Calculated properties

With r2SCAN+rVV10, we obtain for the (11-20) facet of Si4CGe3 in P3m1 (5.5 Å thick film) a calculated electronic band gap of 0.00 eV.
Calculations on the (101) facet of Au4Al in I4/m (11.6 Å thick film) with HSE06 yield a calculated electronic band gap of 0.00 eV. Experimentally, bulk Au4Al (cubic) has a band gap of 0 eV (metallic, no gap).